Simulation summary

1. Ti4GaC3 (P63/mmc), (10-10) surface: r2SCAN work function φ 3.90 eV
2. Cu5Au6 (Immm), (011) surface: RPBE work function φ 4.62 eV
3. Al2Mo(010) (Cmcm, no. 63): r2SCAN work function φ 4.38 eV
4. HgIn2Te(10-11) (R-3m, no. 166): r2SCAN+rVV10 work function φ 4.14 eV
5. As2CdSn2(0001) (R-3m, no. 166): RPBE work function φ 4.19 eV
6. MnP-type platinum monogermanide(001): r2SCAN work function φ 4.76 eV
7. Li3Al2 (R-3m), (0001) surface: r2SCAN work function φ 2.81 eV
8. Nb3Te (Pm-3n), (310) surface: LDA work function φ 4.16 eV
9. Si4Ti3(001) (Cmcm, no. 63): r2SCAN work function φ 4.42 eV
10. ordered W0.4Mo0.6(103) (I4/mmm, no. 139): r2SCAN work function φ 4.26 eV
11. In2Ni2Sc(11-20) (P-3m1, no. 164), NSP calculation: r2SCAN work function φ 4.07 eV
12. TbNi3Cu2 (P6/mmm), (30-31) surface, no spin: r2SCAN work function φ 4.02 eV
13. SSeTi(001) (P21/m, no. 11): r2SCAN+D4 work function φ 5.70 eV
14. AlTa3(210) (Pm-3n, no. 223): r2SCAN work function φ 4.28 eV
15. Al2AuSc(021) (Cmcm, no. 63): r2SCAN+rVV10 work function φ 3.88 eV
16. FePd2(01-11) (P-3m1, no. 164): r2SCAN work function φ 4.83 eV